First-principles data

We ran SevenNet-l3i5 (machine-learned potential) on B2CSe (I-42d) and found that its bulk modulus is 236 GPa.
We ran PBEsol on AlMoO4 (Cmmm) and found that its bulk modulus is 244 GPa.
We ran PET-OMAD-S+D3(BJ) (machine-learned potential) on Zn3Hg2MgTe6 (P3m1) and found that its bulk modulus is 47 GPa.
When Ti4C2GeZn (P-6m2) is calculated with PBEsol, the bulk modulus is 148 GPa.
We ran PBEsol on AuPt2Mo (P4/mmm) and found that its bulk modulus is 247 GPa.
When Cd2CsBO3BrCl (R3) is calculated with Hartree-Fock, the bulk modulus is 26 GPa.
We ran PBEsol on In3Ru2Ti3 (P-62m) and found that its bulk modulus is 142 GPa.
When Sn5GeSi3C3 (Cm) is calculated with PBEsol (remark: doubtful: it relaxed to a cell whose proportions differ from the given one's by over 8%), the bulk modulus is 84 GPa.
We ran PBEsol on Cu3ZrSc2 (P4/mmm) and found that its bulk modulus is 106 GPa.
We ran PBEsol on Li2GeSSe2 (Cmc2_1) and found that its bulk modulus is 32 GPa.
When In4NiIr (P4/mmm) is calculated with PBEsol, the bulk modulus is 105 GPa.
We ran PET-MAD-S 1.6 (machine-learned potential) on Al5N2P3 (R3m) and found that its bulk modulus is 105 GPa.
When CuNiZn (Imma) is calculated with PBEsol, the bulk modulus is 152 GPa.
We ran HSE06 on AlZnCuAg (F-43m) and found that its bulk modulus is 106 GPa.
We ran MACE-MPA-0 (machine-learned potential) on Zn3Ge3P3Sb2As (Cm) and found that its bulk modulus is 52 GPa.
When Rb2LaBiS4 (P2/m) is calculated with SevenNet-l3i5 (machine-learned potential), the bulk modulus is 37 GPa.
When Ga4InAlP2Sb4 (Cm) is calculated with PET-OMat-S (machine-learned potential), the bulk modulus is 49 GPa.
When Sc2ZnAl3 (P63/mmc) is calculated with PBEsol, the bulk modulus is 91 GPa.
When Ir2Na (Fd-3m) is calculated with HSE06, the bulk modulus is 172 GPa.
When CoSrF6 (R-3m) is calculated with PBEsol (remark: doubtful), the bulk modulus is 63 GPa.
We ran PET-OMAD-S (machine-learned potential) on Cd3Zn3S2Te4 (P3m1) and found that its bulk modulus is 49 GPa.
We ran HSE06 on Pb6SnSi (P3m1) and found that its bulk modulus is 34 GPa.
When ZnCuLa4 (P4/mmm) is calculated with PET-OMAD-S (machine-learned potential) (remark: doubtful: it relaxed to a cell whose proportions differ from the given one's by over 8%), the bulk modulus is 34 GPa.
When Ca6Mg3CdAl2 (I4mm) is calculated with PBEsol, the bulk modulus is 32 GPa.